{"compound": "AlB5N4P2", "space_group": "P3m1, no. 156", "method": "rVV10", "formation energy from the elements [eV/atom]": -0.11}
{"compound": "GeC5Si2", "space_group": "Cm", "method": "DFT-PBE", "formation energy from the elements [eV/atom]": 0.27}
{"compound": "InGaO3", "space_group": "R32, no. 155", "method": "r2SCAN+D3(BJ)-ATM", "formation energy from the elements [eV/atom]": -1.94}
{"compound": "Zr4Mo2BN", "space_group": "P-3m1, no. 164", "method": "PET-OMat-S (machine-learned potential)", "formation energy from the elements [eV/atom]": -0.32}
{"compound": "ordered In0.5Al1.5O3", "space_group": "Pm, no. 6", "method": "DFT-PBE", "formation energy from the elements [eV/atom]": -2.36}
{"compound": "Ca2AuGaO4", "space_group": "P4/mmm, no. 123", "method": "WC", "remark": "doubtful: it includes the strain energy of another functional's geometry", "formation energy from the elements [eV/atom]": -1.71}
{"compound": "ScTaS2Te2", "space_group": "P3m1, no. 156", "method": "PBE+D3(BJ)", "formation energy from the elements [eV/atom]": -0.95}
{"compound": "In2Sb2SeSTe4", "space_group": "Imm2", "method": "DFT-PBE", "remark": "doubtful: it includes the strain energy of another functional's geometry", "formation energy from the elements [eV/atom]": -0.11}
{"compound": "ordered AlAs0.5Sb0.5", "space_group": "P-4m2, no. 115", "method": "DFT (LDA)", "formation energy from the elements [eV/atom]": -0.32}
{"compound": "Ba2CeWS6", "space_group": "P4/mmm", "method": "PET-OMat-S (machine-learned potential)", "formation energy from the elements [eV/atom]": -1.37}
{"compound": "SbO2", "space_group": "I41/amd, no. 141", "method": "PBE+D3", "formation energy from the elements [eV/atom]": -1.24, "experiment": "Sb2O4 (phase not stated): formation enthalpy -908 kJ/mol (298 K)"}
{"compound": "palmierite-type Sr3P2O8", "method": "MACE-MPA-0 (machine-learned potential)", "formation energy from the elements [eV/atom]": -3.06, "experiment": "formation enthalpy -980 kcal/mol (298 K)"}
{"compound": "LiNbO3-type MgSiO3", "method": "DFT-r2SCAN", "formation energy from the elements [eV/atom]": -2.85, "experiment": "MgSiO3 (enstatite (orthorhombic), Pbca): formation enthalpy -1545.6 kJ/mol (298.15 K)"}
{"compound": "InAlO3", "space_group": "R-3c, no. 167", "method": "DFT-PBEsol", "formation energy from the elements [eV/atom]": -2.28}
{"compound": "SnSc2Te4", "space_group": "I-4m2", "method": "DFT-r2SCAN", "formation energy from the elements [eV/atom]": -0.99}
{"compound": "LaInSc2O6", "space_group": "R32", "method": "DFT-PBEsol", "formation energy from the elements [eV/atom]": -3.04}